Simulation summary

According to r2SCAN+rVV10, indium cluster (n = 3) on a bare TiN(100) substrate (unreacted with the surface) (remark: this method missed its lab check) has an energy of the heaped or upright form less the flat-lying form of 0.91 eV.